DFT results

With r²SCAN, we obtain for Ir_Pt at the unstable stacking fault along the 1/6[11-2] slip path on (111) in Pt [Fm-3m, no. 225] (remark: not checked against measurements) a segregation energy at the site closest to the fault plane (negative = bound) of 0.042 eV, a ΔE_seg (most favorable site near the fault, negative = segregation favored) of -0.021 eV and a Δγ per 1% of sites (dilute random solution estimate) of 0.5 mJ/m².
Calculations on interstitial N at the I2 stacking fault on (0001) in Os [P63/mmc] with RPBE on r²SCAN geometries (remark: not checked against measurements) yield an E_seg at the most favorable fault site, negative for attraction to the fault of -1.266 eV.